With r²SCAN, we obtain for the point defect Si_Ga in GaCo3Hf3 (space group Cmcm) (1 out of 6) a density of electronic states g(E) within roughly 0.4 eV on either side of the Fermi level of 0.771 states/eV per atom.

Calculations on Rh4Ni2In2BC (space group I4/mmm) with LAK yield a density of electronic states g(E) within roughly 0.4 eV on either side of the Fermi level of 0.402 states/eV per atom.

With vdW-DF-C09, we obtain for the point defect P_S (site 1 of 3) in a sheet of Nb2FeS6 (1 out of 18) (remark: doubtful: the cell's symmetry or starting geometry may have kept it from a lower structure) a density of electronic states g(E) within roughly 0.4 eV on either side of the Fermi level of 0.431 states/eV per atom, a spin polarization near the Fermi level of -50.79 %, a net spin magnetization integrated over the cell of 6.591 μB and a largest local spin magnetic moment μ_spin of 2.303 μB.

With MS-PBEl, we obtain for Ni3Ge2 (space group P2/c) a density of electronic states g(E) within roughly 0.4 eV on either side of the Fermi level of 0.493 states/eV per atom.

With v2-sregTM, we obtain for the point defect N_S (4-fold site) in V3Ag2S6Te (space group P-62m) (5.56% N-doped) a density of electronic states g(E) within roughly 0.4 eV on either side of the Fermi level of 0.419 states/eV per atom.

Calculations on a neutral Cr-on-Sc antisite in ScVCr2O6 (space group R3) (40-atom cell) with GGA-PBEsol yield a density of electronic states g(E) within roughly 0.4 eV on either side of the Fermi level of 0.358 states/eV per atom, a spin polarization near the Fermi level of -86.66 %, a net spin magnetization integrated over the cell of 13 μB and a largest local spin magnetic moment μ_spin of 2.386 μB.

With r²SCAN, we obtain for In substituting for Ir in D019 WIr3 (space group P63/mmc) (1 in 18) a density of electronic states g(E) within roughly 0.4 eV on either side of the Fermi level of 0.579 states/eV per atom.

With GGA-PBEsol, we obtain for Ca4Ru4BC3 (space group I4mm) a density of electronic states g(E) within roughly 0.4 eV on either side of the Fermi level of 0.531 states/eV per atom, a polycrystalline shear modulus in the Voigt-Reuss-Hill approximation of 40.08 GPa, a Hill Young's modulus E_H of 97.44 GPa, a highest Γ-point phonon frequency of the simulation cell of 604.6 1/cm, a ΔE_mix vs. P4/nmm CaRuB and P4/nmm CaRuC of -9.948 meV/atom and an isotropic aggregate V_P of 4.951 km/s.

Calculations on the point defect Cl_Se (site 2 of 3) in BiY6Se5 (space group C2/m) (1 out of 15) with HSE yield a density of electronic states g(E) within roughly 0.4 eV on either side of the Fermi level of 0.382 states/eV per atom.

With HISS, we obtain for TaS2 (space group R-3m) a density of electronic states g(E) within roughly 0.4 eV on either side of the Fermi level of 0.351 states/eV per atom.

Calculations on the point defect Li_i^{0} in ordered ScP0.5As0.5 (space group P4/mmm) (32-atom simulation cell) with GGA-PBEsol yield a density of electronic states g(E) within roughly 0.4 eV on either side of the Fermi level of 0.168 states/eV per atom.

Calculations on Ni9PtFe2 (space group Cmmm) with GGA-PBEsol yield a density of electronic states g(E) within roughly 0.4 eV on either side of the Fermi level of 1.097 states/eV per atom, a spin polarization near the Fermi level of -50.01 % and a largest local spin magnetic moment μ_spin of 2.817 μB.

With GGA-PBEsol, we obtain for Ti4MnAu3 (space group P4/mmm) a density of electronic states g(E) within roughly 0.4 eV on either side of the Fermi level of 0.951 states/eV per atom and a spin polarization near the Fermi level of 0.88 %.

With AM05, we obtain for AgAuLa2Mg4 (space group Amm2) a density of electronic states g(E) within roughly 0.4 eV on either side of the Fermi level of 0.644 states/eV per atom.

With TM, we obtain for ZrGe (space group Pnma) a density of electronic states g(E) within roughly 0.4 eV on either side of the Fermi level of 0.314 states/eV per atom.

Calculations on Sn2ReMoS8 (space group P-6m2) with r2SCAN-L yield a density of electronic states g(E) within roughly 0.4 eV on either side of the Fermi level of 0.241 states/eV per atom.

Calculations on Ti substituting for Ta in D022 TaPd3 (space group I4/mmm) (1 in 9) with HSEsol yield a density of electronic states g(E) within roughly 0.4 eV on either side of the Fermi level of 0.274 states/eV per atom.

With HSE, we obtain for Sc5Si6 (space group P2/m) a density of electronic states g(E) within roughly 0.4 eV on either side of the Fermi level of 0.330 states/eV per atom.

Calculations on Se substituting for O in rutile VO2 (space group P42/mnm) (25% Se) with HSE yield a density of electronic states g(E) within roughly 0.4 eV on either side of the Fermi level of 0.076 states/eV per atom, a spin polarization near the Fermi level of 84.59 %, a net spin magnetization integrated over the cell of 2 μB and a largest local spin magnetic moment μ_spin of 0.920 μB.

Calculations on ZnPd6Ta (space group P4/mmm) with HISS yield a density of electronic states g(E) within roughly 0.4 eV on either side of the Fermi level of 0.195 states/eV per atom.

With HSE, we obtain for the point defect Hf_Sc in GaFe4Sc (space group F-43m) (1 out of 4) a density of electronic states g(E) within roughly 0.4 eV on either side of the Fermi level of 0.405 states/eV per atom, a spin polarization near the Fermi level of -23.42 %, a net spin magnetization integrated over the cell of 41.79 μB and a largest local spin magnetic moment μ_spin of 2.977 μB.

With r²SCAN, we obtain for Nb substituting for Pt in L12 Pt3Ag (space group Pm-3m) (1 in 24) a density of electronic states g(E) within roughly 0.4 eV on either side of the Fermi level of 0.701 states/eV per atom.

Calculations on Se substituting for Te (5-fold site) in TaCoTe2 (space group P21/c) (1 in 16) with DFT-LDA yield a density of electronic states g(E) within roughly 0.4 eV on either side of the Fermi level of 0.718 states/eV per atom.

With r²SCAN, we obtain for Pt substituting for Ir in Mg6IrZn (space group I4/mmm) (20% Pt) a density of electronic states g(E) within roughly 0.4 eV on either side of the Fermi level of 0.293 states/eV per atom.

With HISS, we obtain for the point defect O_i^{0} in Sc2S (space group P4/nmm) (24-atom simulation cell) a density of electronic states g(E) within roughly 0.4 eV on either side of the Fermi level of 0.537 states/eV per atom.

With GGA-PBEsol, we obtain for the point defect Sb_Sn (site 3 of 3) in Sn6InAu5 (space group P-3m1) (1 out of 18) a density of electronic states g(E) within roughly 0.4 eV on either side of the Fermi level of 0.418 states/eV per atom.

With GGA-PBEsol, we obtain for a neutral Sn vacancy in Ag3CuCo2Sn2 (space group R-3m) (32-atom cell) a density of electronic states g(E) within roughly 0.4 eV on either side of the Fermi level of 0.716 states/eV per atom, a spin polarization near the Fermi level of -39.35 % and a largest local spin magnetic moment μ_spin of 1.051 μB.

With HSE12s, we obtain for the point defect Ni_Pd in In5PdZr (space group P4/mmm) (16.7% Ni-doped) a density of electronic states g(E) within roughly 0.4 eV on either side of the Fermi level of 0.406 states/eV per atom.

Calculations on In2CoTi6 (space group P-62m) with r²SCAN yield a density of electronic states g(E) within roughly 0.4 eV on either side of the Fermi level of 1.149 states/eV per atom.

Calculations on a neutral Co-on-Na antisite in Na2CoSe2 (space group Ibam) (30-atom cell) with GGA-PBEsol (remark: not the ground state) yield a density of electronic states g(E) within roughly 0.4 eV on either side of the Fermi level of 0.740 states/eV per atom, a spin polarization near the Fermi level of -40.54 %, a net spin magnetization integrated over the cell of 15.61 μB and a largest local spin magnetic moment μ_spin of 2.081 μB.

With rev-vdW-DF2, we obtain for Ag substituting for Au in Co2AuSi4 (space group R-3m) (1 in 4) a density of electronic states g(E) within roughly 0.4 eV on either side of the Fermi level of 0.385 states/eV per atom.

With HSE, we obtain for Cu5Ti (space group F-43m) a density of electronic states g(E) within roughly 0.4 eV on either side of the Fermi level of 0.420 states/eV per atom.